r2SCAN+rVV10 gives Ga incorporated on the Si sublattice in CoPdSi in P4/nmm (1 of 8 replaced) (remark: doubtful) a degree of spin polarisation around EF of -35.45 % and a total spin moment ms of the cell of 5.502 μB.